First-principles data

Task: estimate the LAK result for Ga$_2$AlInN$_2$As$_2$ in Pm (remark: doubtful: it includes the strain energy of another functional's geometry).
Answer: mixing enthalpy with respect to Pmn21 GaAlNAs and Pmn21 GaInNAs 11.00 meV per atom